DFT results

When polar orthorhombic (Pca21) ZrO2 with Y on 6.25% of the cation sites and compensating vacancies on 1.56% of the O sites (clamped to the polar phase's (001) plane at -3% biaxial strain, in its own lowest orientation, one quasi-random Zr30Y2O63 cell) is calculated with LDA (remark: not checked against measurements), the min(apc, bpc, cpc) is 4.881 angstrom, the intermediate-length cell edge in the pseudocubic setting is 5.064 angstrom and the largest of the three pseudocubic cell lengths is 5.289 angstrom. We ran GGA-PBEsol on tetragonal P42/nmc HfO₂ with Ba and Nb substituting 3.12% and 6.25% of the cations, respectively (zero external stress, random alloy modelled by one Hf₂₉Nb₂BaO₆₄ SQS) (remark: not checked against measurements; the tetragonal cell is distorted, and is tetragonal only on average) and found that its min(apc, bpc, cpc) is 5.088 angstrom, its intermediate-length cell edge in the pseudocubic setting is 5.091 angstrom and its largest of the three pseudocubic cell lengths is 5.161 angstrom. We ran r²SCAN+rVV10 on P21/c-phase Hf₀.₅Zr₀.₅O₂ with 6.25% of cation sites Y, 3.12% of cation sites Ti and 1.56% of O sites vacant to compensate charge (zero external stress, random alloy modelled by one Zr₁₅Hf₁₄Y₂TiO₆₃ SQS) (remark: not checked against measurements) and found that its min(apc, bpc, cpc) is 5.139 angstrom, its intermediate-length cell edge in the pseudocubic setting is 5.209 angstrom and its largest of the three pseudocubic cell lengths is 5.283 angstrom. We ran HSE on ZrO₂:Ca,Mo (3.12 and 3.12 cat%, respectively) in the monoclinic P21/c phase (zero external stress, random alloy modelled by one Zr₃₀CaMoO₆₄ SQS) (remark: not checked against measurements) and found that its min(apc, bpc, cpc) is 5.155 angstrom, its intermediate-length cell edge in the pseudocubic setting is 5.196 angstrom and its largest of the three pseudocubic cell lengths is 5.332 angstrom. When Gd,Si-codoped t-HfO₂ (P42/nmc) with 12.5% Gd and 6.25% Si on the cation sublattice and 3.12% of O sites vacant for charge compensation (zero external stress, random alloy modelled by one Hf₂₆Gd₄Si₂O₆₂ SQS) is calculated with GGA-PBEsol (remark: not checked against measurements; the tetragonal cell is distorted, and is tetragonal only on average), the min(apc, bpc, cpc) is 5.103 angstrom, the intermediate-length cell edge in the pseudocubic setting is 5.105 angstrom and the largest of the three pseudocubic cell lengths is 5.146 angstrom. When Co-doped antipolar orthorhombic Pbca ZrO₂ with 9.38% Co on the cation sites and 4.69% charge-compensating O vacancies on the O sites (zero external stress, random alloy modelled by one Zr₂₉Co₃O₆₁ SQS) is calculated with GGA-PBEsol (remark: not checked against measurements; a structure wasn't relaxed in its final electronic state), the min(apc, bpc, cpc) is 5.031 angstrom, the intermediate-length cell edge in the pseudocubic setting is 5.089 angstrom and the largest of the three pseudocubic cell lengths is 5.196 angstrom. We ran LDA on Sc-doped antipolar orthorhombic Pbca ZrO₂ with 6.25% Sc on the cation sites and 1.56% charge-compensating O vacancies on the O sites (+2% biaxial strain relative to the polar phase's (111) plane, lowest-energy orientation for this phase, one Zr₃₀Sc₂O₆₃ SQS cell) (remark: not checked against measurements) and found that its min(apc, bpc, cpc) is 5.034 angstrom, its intermediate-length cell edge in the pseudocubic setting is 5.086 angstrom and its largest of the three pseudocubic cell lengths is 5.235 angstrom. When ZrO₂ in the antipolar Pbca structure, dual-substituted on the cation sublattice with 12.5% In and 12.5% Ta (zero external stress, random alloy modelled by one Zr₂₄In₄Ta₄O₆₄ SQS) is calculated with r²SCAN+rVV10 (remark: not checked against measurements), the min(apc, bpc, cpc) is 5.017 angstrom, the intermediate-length cell edge in the pseudocubic setting is 5.075 angstrom and the largest of the three pseudocubic cell lengths is 5.242 angstrom. When Mn-doped monoclinic Hf₀.₅Zr₀.₅O₂ (P21/c) with Mn on 3.12% of cation sites and charge-compensating vacancies on 1.56% of O sites (zero external stress, random alloy modelled by one Zr₁₆Hf₁₅MnO₆₃ SQS) is calculated with r²SCAN (remark: not checked against measurements), the min(apc, bpc, cpc) is 5.139 angstrom, the intermediate-length cell edge in the pseudocubic setting is 5.199 angstrom and the largest of the three pseudocubic cell lengths is 5.315 angstrom. When monoclinic (P21/c) HfO2 with Ti on 6.25% of the cation sites (clamped to the polar phase's (001) plane at 0% biaxial strain, in its own lowest orientation, one quasi-random Hf30Ti2O64 cell) is calculated with GGA-PBEsol (remark: not checked against measurements), the min(apc, bpc, cpc) is 4.999 angstrom, the intermediate-length cell edge in the pseudocubic setting is 5.219 angstrom and the largest of the three pseudocubic cell lengths is 5.245 angstrom. When Er-doped antipolar orthorhombic Pbca ZrO₂ with 6.25% Er on the cation sites and 1.56% charge-compensating O vacancies on the O sites (zero external stress, random alloy modelled by one Zr₃₀Er₂O₆₃ SQS) is calculated with LDA (remark: not checked against measurements), the min(apc, bpc, cpc) is 5.001 angstrom, the intermediate-length cell edge in the pseudocubic setting is 5.057 angstrom and the largest of the three pseudocubic cell lengths is 5.219 angstrom. When tetragonal P42/nmc ZrO₂ with La and Mo substituting 6.25% and 3.12% of the cations, respectively (zero external stress, random alloy modelled by one Zr₂₉La₂MoO₆₄ SQS) is calculated with r²SCAN (remark: not checked against measurements), the min(apc, bpc, cpc) is 5.129 angstrom, the intermediate-length cell edge in the pseudocubic setting is 5.154 angstrom and the largest of the three pseudocubic cell lengths is 5.244 angstrom. We ran LDA on monoclinic (P21/c) Hf0.5Zr0.5O2 with Ti on 6.25% of the cation sites (clamped to the polar phase's (111) plane at 0% biaxial strain, in its own lowest orientation, one quasi-random Hf15Zr15Ti2O64 cell) (remark: not checked against measurements; the monoclinic phase is strongly distorted) and found that its min(apc, bpc, cpc) is 5.012 angstrom, its intermediate-length cell edge in the pseudocubic setting is 5.118 angstrom and its largest of the three pseudocubic cell lengths is 5.328 angstrom. We ran r²SCAN on monoclinic (P21/c) ZrO2 with Te on 12.5% of the cation sites (stress-free, one quasi-random Zr28Te4O64 cell) (remark: not checked against measurements) and found that its min(apc, bpc, cpc) is 5.196 angstrom, its intermediate-length cell edge in the pseudocubic setting is 5.226 angstrom and its largest of the three pseudocubic cell lengths is 5.398 angstrom. We ran r²SCAN on HfO₂ in the antipolar Pbca phase with Ca substituting on 3.12% of cation sites and O-site vacancies on 1.56% (compensating) plus 1.56% (uncompensated) of O sites (zero external stress, random alloy modelled by one Hf₃₁CaO₆₂ SQS) (remark: not checked against measurements) and found that its min(apc, bpc, cpc) is 5.007 angstrom, its intermediate-length cell edge in the pseudocubic setting is 5.076 angstrom and its largest of the three pseudocubic cell lengths is 5.230 angstrom. We ran LDA on tetragonal (P42/nmc) HfO₂:Sr with Sr at a cation-site fraction of 3.12% and compensating V_O at an O-site fraction of 1.56% (-2% biaxial strain relative to the polar phase's (001) plane, lowest-energy orientation for this phase, one Hf₃₁SrO₆₃ SQS cell) (remark: not checked against measurements; the tetragonal cell is distorted, and is tetragonal only on average) and found that its min(apc, bpc, cpc) is 4.882 angstrom, its intermediate-length cell edge in the pseudocubic setting is 5.089 angstrom and its largest of the three pseudocubic cell lengths is 5.095 angstrom. We ran r²SCAN on Hf₀.₅Zr₀.₅O₂:Ga,Ta (12.5 and 12.5 cat%, respectively) in the monoclinic P21/c phase (zero external stress, random alloy modelled by one Hf₁₂Zr₁₂Ga₄Ta₄O₆₄ SQS) (remark: not checked against measurements) and found that its min(apc, bpc, cpc) is 5.087 angstrom, its intermediate-length cell edge in the pseudocubic setting is 5.107 angstrom and its largest of the three pseudocubic cell lengths is 5.322 angstrom. We ran GGA-PBEsol on tetragonal (P42/nmc) HfO₂:Ba with Ba at a cation-site fraction of 3.12% and compensating V_O at an O-site fraction of 1.56% (+1% biaxial strain relative to the polar phase's (001) plane, lowest-energy orientation for this phase, one Hf₃₁BaO₆₃ SQS cell) (remark: not checked against measurements; the tetragonal cell is distorted, and is tetragonal only on average) and found that its min(apc, bpc, cpc) is 5.070 angstrom, its intermediate-length cell edge in the pseudocubic setting is 5.071 angstrom and its largest of the three pseudocubic cell lengths is 5.301 angstrom. When tetragonal (P42/nmc) HfO₂:Gd with Gd at a cation-site fraction of 6.25% and compensating V_O at an O-site fraction of 1.56% (-2% biaxial strain relative to the polar phase's (111) plane, lowest-energy orientation for this phase, one Hf₃₀Gd₂O₆₃ SQS cell) is calculated with r²SCAN (remark: not checked against measurements; the tetragonal cell is distorted, and is tetragonal only on average), the min(apc, bpc, cpc) is 5.091 angstrom, the intermediate-length cell edge in the pseudocubic setting is 5.121 angstrom and the largest of the three pseudocubic cell lengths is 5.242 angstrom. When tetragonal (P42/nmc) ZrO2 with Ge on 6.25% of the cation sites (clamped to the polar phase's (001) plane at -2% biaxial strain, in its own lowest orientation, one quasi-random Zr30Ge2O64 cell) is calculated with LDA (remark: not checked against measurements), the min(apc, bpc, cpc) is 4.898 angstrom, the intermediate-length cell edge in the pseudocubic setting is 5.070 angstrom and the largest of the three pseudocubic cell lengths is 5.123 angstrom. When Ba-doped monoclinic ZrO₂ (P21/c) with Ba on 6.25% of cation sites and charge-compensating vacancies on 3.12% of O sites (-2% biaxial strain relative to the polar phase's (111) plane, lowest-energy orientation for this phase, one Zr₃₀Ba₂O₆₂ SQS cell) is calculated with GGA-PBEsol (remark: not checked against measurements), the min(apc, bpc, cpc) is 5.134 angstrom, the intermediate-length cell edge in the pseudocubic setting is 5.144 angstrom and the largest of the three pseudocubic cell lengths is 5.351 angstrom. When Al-doped antipolar orthorhombic Pbca ZrO₂ with 6.25% Al on the cation sites and 1.56% charge-compensating O vacancies on the O sites (0% biaxial strain relative to the polar phase's (001) plane, lowest-energy orientation for this phase, one Zr₃₀Al₂O₆₃ SQS cell) is calculated with r²SCAN (remark: not checked against measurements), the min(apc, bpc, cpc) is 5.029 angstrom, the intermediate-length cell edge in the pseudocubic setting is 5.054 angstrom and the largest of the three pseudocubic cell lengths is 5.276 angstrom. We ran HSE on tetragonal (P42/nmc) Hf₀.₅Zr₀.₅O₂:Sr with Sr at a cation-site fraction of 3.12% and compensating V_O at an O-site fraction of 1.56% (zero external stress, random alloy modelled by one Zr₁₆Hf₁₅SrO₆₃ SQS) (remark: not checked against measurements; the tetragonal cell is distorted, and is tetragonal only on average) and found that its min(apc, bpc, cpc) is 5.101 angstrom, its intermediate-length cell edge in the pseudocubic setting is 5.101 angstrom and its largest of the three pseudocubic cell lengths is 5.202 angstrom. We ran GGA-PBEsol on tetragonal (P42/nmc) Hf0.5Zr0.5O2 with Lu on 18.8% of the cation sites and compensating vacancies on 4.69% of the O sites (stress-free, one quasi-random Hf13Zr13Lu6O61 cell) (remark: not checked against measurements; nearer to cubic than to tetragonal) and found that its min(apc, bpc, cpc) is 5.097 angstrom, its intermediate-length cell edge in the pseudocubic setting is 5.107 angstrom and its largest of the three pseudocubic cell lengths is 5.110 angstrom. We ran GGA-PBEsol on tetragonal P42/nmc HfO₂ with Y and Nb substituting 6.25% and 6.25% of the cations, respectively (-2% biaxial strain relative to the polar phase's (001) plane, lowest-energy orientation for this phase, one Hf₂₈Y₂Nb₂O₆₄ SQS cell) (remark: not checked against measurements; the tetragonal cell is distorted, and is tetragonal only on average) and found that its min(apc, bpc, cpc) is 4.929 angstrom, its intermediate-length cell edge in the pseudocubic setting is 5.131 angstrom and its largest of the three pseudocubic cell lengths is 5.249 angstrom. We ran r²SCAN on silicon-doped Hf₀.₅Zr₀.₅O₂, antipolar orthorhombic phase (Pbca), dopant concentration 6.25% of cation sites (+1% biaxial strain relative to the polar phase's (001) plane, lowest-energy orientation for this phase, one Hf₁₅Zr₁₅Si₂O₆₄ SQS cell) (remark: not checked against measurements) and found that its min(apc, bpc, cpc) is 4.953 angstrom, its intermediate-length cell edge in the pseudocubic setting is 5.085 angstrom and its largest of the three pseudocubic cell lengths is 5.373 angstrom. When monoclinic (P21/c) HfO2 with Gd on 3.12% of the cation sites and Ta on 3.12% of the cation sites (stress-free, one quasi-random Hf30GdTaO64 cell) is calculated with HSE (remark: not checked against measurements), the min(apc, bpc, cpc) is 5.136 angstrom, the intermediate-length cell edge in the pseudocubic setting is 5.181 angstrom and the largest of the three pseudocubic cell lengths is 5.310 angstrom. When Ti-doped monoclinic Hf₀.₅Zr₀.₅O₂ (P21/c) with 3.12% of cation sites substituted (zero external stress, random alloy modelled by one Zr₁₆Hf₁₅TiO₆₄ SQS) is calculated with HSE (remark: not checked against measurements), the min(apc, bpc, cpc) is 5.129 angstrom, the intermediate-length cell edge in the pseudocubic setting is 5.176 angstrom and the largest of the three pseudocubic cell lengths is 5.308 angstrom. When tetragonal (P42/nmc) ZrO₂:Er with Er at a cation-site fraction of 12.5% and compensating V_O at an O-site fraction of 3.12% (zero external stress, random alloy modelled by one Zr₂₈Er₄O₆₂ SQS) is calculated with GGA-PBEsol (remark: not checked against measurements), the min(apc, bpc, cpc) is 5.107 angstrom, the intermediate-length cell edge in the pseudocubic setting is 5.109 angstrom and the largest of the three pseudocubic cell lengths is 5.136 angstrom. When tetragonal (P42/nmc) HfO₂:Ca with Ca at a cation-site fraction of 3.12% and compensating V_O at an O-site fraction of 1.56% (+3% biaxial strain relative to the polar phase's (111) plane, lowest-energy orientation for this phase, one Hf₃₁CaO₆₃ SQS cell) is calculated with LDA (remark: not checked against measurements; the tetragonal cell is distorted, and is tetragonal only on average), the min(apc, bpc, cpc) is 5.053 angstrom, the intermediate-length cell edge in the pseudocubic setting is 5.092 angstrom and the largest of the three pseudocubic cell lengths is 5.140 angstrom. When Ce-doped m-HfO₂ (P21/c, 6.25% of cation sites) with layer-by-layer dopant filling of adjacent cation planes normal to the polar phase's c axis (σ = 0, Hf₃₀Ce₂O₆₄ supercell) is calculated with HSE (remark: not checked against measurements), the min(apc, bpc, cpc) is 5.155 angstrom, the intermediate-length cell edge in the pseudocubic setting is 5.192 angstrom and the largest of the three pseudocubic cell lengths is 5.333 angstrom. When ZrO₂ in the antipolar Pbca structure, dual-substituted on the cation sublattice with 6.25% In and 6.25% Nb (zero external stress, random alloy modelled by one Zr₂₈In₂Nb₂O₆₄ SQS) is calculated with r²SCAN (remark: not checked against measurements), the min(apc, bpc, cpc) is 5.038 angstrom, the intermediate-length cell edge in the pseudocubic setting is 5.094 angstrom and the largest of the three pseudocubic cell lengths is 5.262 angstrom.